{"formula": "Ta2SrO6", "sg": "C2/m, monoclinic", "xc": "MACE-MPA-0+D3(BJ) (machine-learned potential)", "E_form [eV atom⁻¹]": -3.19}
{"formula": "HfZrPtS6", "sg": "Cm", "xc": "vdW-DF-cx", "remark": "doubtful: it includes the strain energy of another functional's geometry", "E_form [eV atom⁻¹]": -1.25}
{"formula": "SrIr2As2", "sg": "I4/mmm", "xc": "DFT-HSE06", "remark": "doubtful: it includes the strain energy of another functional's geometry", "E_form [eV atom⁻¹]": -0.76}
{"formula": "Sr4SSe3", "sg": "Pmmm, orthorhombic", "xc": "rMS-RPBEl", "E_form [eV atom⁻¹]": -2.09}
{"formula": "ZnCu2Pd2", "sg": "I4/mmm, tetragonal", "xc": "r2SCAN-L", "E_form [eV atom⁻¹]": -0.29}
{"formula": "Mo3Rh2Co", "sg": "P-6m2", "xc": "MACE-MPA-0 (machine-learned potential)", "E_form [eV atom⁻¹]": 0.01}
{"formula": "ZnBaGe", "sg": "P-6m2, hexagonal", "xc": "OFR2", "E_form [eV atom⁻¹]": -0.56}
{"formula": "Al2RhRu2Ta", "sg": "P4mm, tetragonal", "xc": "optB88-vdW", "E_form [eV atom⁻¹]": -0.70}
{"formula": "MoFe3", "sg": "I4/mmm", "xc": "SCAN+rVV10", "remark": "doubtful: it relaxed to a cell whose proportions differ from the given one's by over 8%", "E_form [eV atom⁻¹]": 0.19}
{"formula": "GaZnLa", "sg": "Ima2, orthorhombic", "xc": "DFT-r2SCAN", "E_form [eV atom⁻¹]": -0.60}
{"formula": "Ga2AuAgSe4", "sg": "I-4, tetragonal", "xc": "SCAN+rVV10", "remark": "doubtful: it includes the strain energy of another functional's geometry", "E_form [eV atom⁻¹]": -0.38}
{"formula": "CdZnCuMgSe4", "sg": "I-4, tetragonal", "xc": "BEEF-vdW", "E_form [eV atom⁻¹]": -0.62}
{"formula": "Ga6InP4Sb3", "sg": "Cm, monoclinic", "xc": "DFT-r2SCAN", "E_form [eV atom⁻¹]": -0.32}
{"formula": "MgNaRbO2", "sg": "C2/c, monoclinic", "xc": "DFT-PBEsol", "E_form [eV atom⁻¹]": -1.77}
{"formula": "WSnCu6Se4S4", "sg": "Imm2, orthorhombic", "xc": "optB88-vdW", "E_form [eV atom⁻¹]": -0.43}
{"formula": "Al3RhTi2", "sg": "P3m1, trigonal", "xc": "DFT (LDA)", "remark": "doubtful: it includes the strain energy of another functional's geometry", "E_form [eV atom⁻¹]": -0.31}